tetragonal ZrVAl$_2$ (I4/mmm)
functional: PBEsol
elastic constant C13: 95.67 GPa
elastic constant C33: 172.5 GPa
elastic constant C44: 101.7 GPa
Drude plasma energy (mean over directions): 4.345 eV
Drude plasma energy (in the basal plane): 4.266 eV
Drude plasma energy (along c): 4.498 eV

Fr2KYBr6 (Fm-3m, No. 225)
functional: LDA+SOC
lowest optical phonon at the zone centre (negative if imaginary): -29.88 cm⁻¹

orthorhombic NbHfTaC$_3$ (Imm2)
functional: MS-B86bl
volume: 11.5 Å³/atom

C15 TaV$_2$ (Fd-3m), biaxially strained by +1.6% in the (111) plane, cell otherwise fixed
functional: PBEsol
density of states within about 0.2 eV of the Fermi level: 1.567 states/eV per atom
energy relative to the unstrained cell: 10.08 meV/atom
mean in-plane stress, positive in tension: 6.595 GPa